Formula	Case	Theory	Shortest central atom–ligand distance d(Zn–O) [angstrom]	Largest Zn–O separation between centre and ligand [angstrom]	∠O–Zn–O [deg]
gaseous Zn(OH)2⁻	doublet, anion of: dihydroxozinc	ωB97X-D3(BJ)	1.902	1.910	120